Computed values

CrGaGeS5 (P-1) by r2SCAN+rVV10 (remark: the magnetic order is undecided) → maximum on-site magnetic moment 2.73 Bohr magnetons, net magnetization 0.21 T, energy change from FM to the most stable non-FM ordering 0.0 meV per magnetic atom
lithium hexafluoroarsenate (LiAsF6) (R-3) by r2SCAN → shear elastic modulus 21 GPa, modulus of elasticity 49 GPa
lithium pyroarsenate (Li4As2O7) (P-1) by r2SCAN → atomic volume 11.7 Å3/atom
SrPdF6 (R-3) by r2SCAN → E_form -2.58 eV per atom
RuBa2O3N (Immm) by r2SCAN → atomic volume 15.1 Å3/atom
VSnO3F (P2_1/c) by r2SCAN+rVV10 (remark: the magnetic order is undecided) → net spin moment 0.33 μB/atom
HgCs4P2 (R-3m), start: r²SCAN by GW (G0W0 from r2SCAN) → calculated band gap E_g 1.74 eV
CoGaAl (R3m) by r2SCAN → E_form -0.26 eV per atom
ordered NbAs0.5P0.5 (Pmn2_1) by r2SCAN → shear elastic modulus 72.3 GPa, modulus of elasticity 187 GPa
Cu3AsTe4(2 1 3) slab (I-42m) by r2SCAN+rVV10 → γ_surf 0.48 J/m^2
Ga2Mg2O5 (C2/m), non-spin-polarized by r2SCAN → atomic volume 10.2 Å3/atom
alpha-indium(III) selenide (P6_3mc) by r2SCANh → calculated band gap E_g 1.48 eV [experiment: In2Se3 (phase not stated): band gap 1.36 eV]